- dilanthanum trisulfide (No. 62): r²SCAN's bands fitted to HSE06's (with spin-orbit coupling) E_CBM − E_VBM of the bands used (HSE06+SOC) 1.56 eV
- SnCd2GeP4 (No. 82): r²SCAN's bands fitted to HSE06's (with spin-orbit coupling) E_CBM − E_VBM of the bands used (HSE06+SOC) 1.51 eV